First-principles data

- FeN4 (P-1), (110) surface, 5.3 Å film: r2SCAN meta-GGA surface energy σ 1.7 J/m^2
- NbVMo2F12 (niobium vanadium molybdenum fluoride) (I4/mmm, no. 139): r2SCAN meta-GGA (remark: not the ground state; doubtful: two programs disagree under PBEsol) density of states within about 0.4 eV of the Fermi energy 0.303 states/eV per atom, spin polarisation near the Fermi level -10.79 %, maximum atom-resolved spin moment 2.537 μ_B
- Sc4ZrAg (P4/mmm), (110) surface, 9.0 Å film: HSEsol calculated energy band gap 0.0 eV
- intermetallic ScRhAu2 (100) (I4/mmm, no. 139), 3.9 Å slab: HSE12 (remark: doubtful) density of states within about 0.2 eV of the Fermi energy 0.257 states/eV per atom
- Heusler ScCu2Ga (Fm-3m), (110) surface, 6.5 Å film: DFT (PBEsol) density of states within about 0.2 eV of the Fermi energy 0.553 states/eV per atom
- intermetallic CaSr3Ni (Fmm2, no. 42): r2SCAN meta-GGA calculated energy band gap 0.0 eV
- Ca6SO2Cl6 (P-31m, no. 162): rVV10 cell volume per atom 23 Å³ per atom
- MgCd6Te7 (Cm), Sb substituting for Cd (site 3 of 3), 1 in 12: r2SCAN meta-GGA calculated largest energy gap near the Fermi level 0.770 eV, calculated energy of the lowest unoccupied state relative to the highest occupied state 0.770 eV
- ordered W0.75Mo0.25S1.5Te0.5 (P3m1, no. 156): r2SCAN+D3(BJ) cell parameter a 3.252 Å, c-axis lattice parameter 25.68 Å
- YScTi2O7 (yttrium scandium titanium oxide) (C2, no. 5), point defect N_O (site 3 of 4), doped with 14.3% nitrogen: BEEF-vdW net spin magnetisation per cell 1 μ_B, maximum atom-resolved spin moment 0.540 μ_B
- YBaBSe4 (P21/m, no. 11), point defect Cl_Se (site 1 of 3), 1-in-16 replacement: DFT (PBEsol) substitution energy -0.2 eV
- manganese aluminum (Pm-3m, no. 221), point defect As_Mn, 1-in-16 replacement: DFT-LDA density of states within about 0.4 eV of the Fermi energy 0.956 states/eV per atom, spin polarisation near the Fermi level -54.14 %, net spin magnetisation per cell 24.48 μ_B, maximum atom-resolved spin moment 2.007 μ_B